{"formula": "Si(100)-(2×1), with one H on each dimer atom", "case": "etch step (*Si)2(*SiH)Si(NH2) + H2O(g) → (*Si)2Si(NH2)(OH) + *SiH2 (H2O breaking the Si-Si dimer bond), 1.18 nm² cell", "xc": "RPBE//r²SCAN+rVV10", "remark": "not checked against measurements", "E_ads of the reactant (negative if bound) [eV]": -0.02, "E_rxn (product minus isolated reactants) [eV]": -0.29}
{"formula": "α-cristobalite SiO2(101) with 4.9 single silanols per nm²", "case": "reaction O-Hf(NEtMe)3* + MeOH → O-Hf(NEtMe)2(OMe)* + HNEtMe (co-reactant's ligand exchange; following O-H* + Hf(NEtMe)4 → O-Hf(NEtMe)3* + HNEtMe; the grafted Hf is bonded to one O and one OH of the surface), 1.63 nm² cell", "xc": "r²SCAN+rVV10", "remark": "not checked against measurements", "reactant adsorption energy (negative if bound) [eV]": -0.91, "net reaction energy including product desorption, from separated reactants to separated products [eV]": -0.35, "reaction energy for the lowest-energy site found, between separated reactants and separated products [eV]": -0.75, "pre-desorption reaction energy, from separated reactants to adsorbed products [eV]": -1.08, "desorption energy of the volatile product [eV]": 0.73}
{"formula": "Cl-covered Ge(110)", "case": "reaction SiH2(g) + Cl* → SiH2Cl* (insertion in a surface bond) at a surface Ge atom, 1.36 nm² slab cell", "xc": "r²SCAN+rVV10", "remark": "not checked against measurements; a structure isn't fully relaxed; includes the strain of a crowded layer", "reactant adsorption energy (negative if bound) [eV]": -0.53, "energy change on going from the separated reactants to the product [eV]": -3.46}
{"formula": "fluorinated beta-Ga2O3(010), 11.6 F/nm²", "case": "ligand transfer F* + SiBr4 → Br* + SiFBr3, which hands Br to a top Ga atom (originally bonded to 3 F and 2 O), lateral cell area of 1.37 nm²", "xc": "r²SCAN+rVV10", "remark": "not checked against measurements; the surface is metastable, as it has a lower form", "reactant adsorption energy before reaction (negative means binding) [eV]": -0.93, "reaction energy ΔE = E(separated products) − E(separated reactants) [eV]": -0.97, "energy of the adsorbed product state with respect to the separated reactants [eV]": -1.64, "energy to desorb the gaseous product [eV]": 0.68, "reaction energy from the separated reactants to the separated products, in the surface's lowest form found [eV]": -1.14}
{"formula": "hydroxylated (111) surface of MgO with 13.1 bridging OH nm⁻²", "case": "reaction O-H* + Hf(NMe2)4 → O-Hf(NMe2)3* + HNMe2 (first ligand exchange), 0.91 nm² slab cell", "xc": "rev-vdW-DF2//r²SCAN+rVV10", "remark": "not checked against measurements", "reactant adsorption energy (negative if bound) [eV]": -0.82, "net reaction energy including product desorption, from separated reactants to separated products [eV]": -1.72, "reaction energy for the lowest-energy site found, between separated reactants and separated products [eV]": -1.79, "pre-desorption reaction energy, from separated reactants to adsorbed products [eV]": -1.66}
{"formula": "hydroxylated monoclinic HfO2(-111), with 2.3 terminal OH and 2.3 bridging OH per nm²", "case": "reaction (O)2HfCl2* + H2O → (O)2HfCl(OH)* + HCl (co-reactant's ligand exchange; following O-H* + HfCl4 → O-HfCl3* + HCl and then O-H* + O-HfCl3* → (O)2HfCl2* + HCl; the grafted Hf is bonded to two O of the surface), 1.31 nm² cell", "xc": "r²SCAN+rVV10", "remark": "not checked against measurements; the reference surface relaxed to a lower form", "reactant adsorption energy (negative if bound) [eV]": -1.60, "net reaction energy including product desorption, from separated reactants to separated products [eV]": 0.44, "reaction energy for the lowest-energy site found, between separated reactants and separated products [eV]": 0.35, "pre-desorption reaction energy, from separated reactants to adsorbed products [eV]": 0.33, "desorption energy of the volatile product [eV]": 0.12}
{"formula": "Si(001)-2x1:H containing one Ge atom in the subsurface position right below the reaction site", "case": "reaction GeH4(g) + H* → GeH3* + H2(g) (exchange with a surface group; the molecule's Ge atom gives one of its own H atoms to the leaving group, and takes the surface's) at a surface Si atom, 2.36 nm² slab cell", "xc": "RPBE//r²SCAN+rVV10", "remark": "not checked against measurements", "reactant adsorption energy (negative if bound) [eV]": 0.18, "net reaction energy including product desorption, from separated reactants to separated products [eV]": -0.10, "pre-desorption reaction energy, from separated reactants to adsorbed products [eV]": 0.05, "desorption energy of the volatile product [eV]": -0.15}
{"formula": "hydroxylated α-Al2O3(0001) with 15.3 bridging OH/nm²", "case": "reaction O-HfCl3* + H2O → O-HfCl2(OH)* + HCl (co-reactant's ligand exchange; following O-H* + HfCl4 → O-HfCl3* + HCl; the grafted Hf is bonded to one O and two OH of the surface), 1.37 nm² slab cell", "xc": "HSE06-D3(BJ)//r²SCAN+rVV10", "remark": "not checked against measurements", "reactant adsorption energy (negative if bound) [eV]": -0.74, "net reaction energy including product desorption, from separated reactants to separated products [eV]": 0.48, "pre-desorption reaction energy, from separated reactants to adsorbed products [eV]": -0.09, "desorption energy of the volatile product [eV]": 0.56}
{"formula": "amorphous Si3N4 with 4.3 NH2 and 4.3 NH per nm²", "case": "etch step (*N)2(*NH)SiF + H2O(g) → (*N)(*NH)SiF(OH) + *NH (H2O breaking the Si-N back bond (to *N)), at the Si that starts bonded to F at 1.61, N at 1.70, N at 1.78 and N at 1.82 Å, whose 1.82 Å bond breaks, 1.16 nm² cell", "xc": "r²SCAN+rVV10", "remark": "not checked against measurements; one patch of a glass that a learned potential made; one site of one small amorphous model; the surface is metastable, as it has a lower form", "E_ads of the reactant (negative if bound) [eV]": -0.74}
{"formula": "otherwise H-covered GaN(0001)", "case": "reaction SiH4(g) + NH2* → NH(SiH3)* + H2(g) (exchange with a surface group; the two bonds swap partners) at a surface Ga atom, H on three top atoms in four, a neighbouring Ga bears H, 1.05 nm² cell", "xc": "RPBE//r²SCAN+rVV10", "remark": "not checked against measurements; the surface rearranged as it relaxed", "reactant adsorption energy (negative if bound) [eV]": 0.04, "net reaction energy including product desorption, from separated reactants to separated products [eV]": -0.06, "pre-desorption reaction energy, from separated reactants to adsorbed products [eV]": -0.02, "desorption energy of the volatile product [eV]": -0.03}
{"formula": "amorphous InGaZnO4 with 6.9 OH per nm²", "case": "reaction O-H* + SnMe4 → O-SnMe3* + CH4 (first ligand exchange), 1.16 nm² cell", "xc": "HSE06-D3(BJ)//r²SCAN+rVV10", "remark": "not checked against measurements; one patch of a glass that a learned potential made", "E_ads before reaction (negative = bound) [eV]": -0.79, "reaction energy after byproduct desorption, relative to the separated reactants [eV]": -1.38, "pre-desorption reaction energy E_rxn (vs. separated reactants) [eV]": -1.39, "energy of desorption of the volatile reaction product [eV]": 0.00}
{"formula": "(2×2) reconstruction of clean InP(111)A", "case": "reaction Zn(C2H5)2(g) → ZnC2H5* + C2H5* (dissociative adsorption; ZnC2H5 goes to the P atom and C2H5 to the In atom) at two bonded surface atoms (bare In and bare P), 1.80 nm² slab cell", "xc": "RPBE//r²SCAN+rVV10", "remark": "not checked against measurements", "reactant adsorption energy (negative if bound) [eV]": 0.39, "energy change on going from the separated reactants to the product [eV]": -0.81}
{"formula": "surface-fluorinated wurtzite ZnO(10-10), θ(F) = 11.9 nm⁻²", "case": "ligand transfer F* + AlCl(CH3)2 → Cl* + AlF(CH3)2, which hands Cl to a top Zn atom (originally bonded to 4 F and 1 O), lateral cell area of 1.34 nm²", "xc": "HSE06-D3(BJ)//r²SCAN+rVV10", "remark": "not checked against measurements; the surface is metastable, as it has a lower form", "reactant adsorption energy before reaction (negative means binding) [eV]": -1.95, "reaction energy ΔE = E(separated products) − E(separated reactants) [eV]": -0.84, "energy of the adsorbed product state with respect to the separated reactants [eV]": -2.49, "energy to desorb the gaseous product [eV]": 1.65}
{"formula": "bilayer-stepped 4H-SiC(0001), otherwise H-saturated", "case": "reaction C2H2(g) → C2H2* (addition to dangling bonds; one C atom bonds to each site) at an atom of a step's edge and a top atom bonded to it (bare C and bare Si), 2.62 nm² slab cell", "xc": "HSE06-D3(BJ)//r²SCAN+rVV10", "remark": "not checked against measurements", "reactant adsorption energy (negative if bound) [eV]": -0.71, "energy change on going from the separated reactants to the product [eV]": -3.19}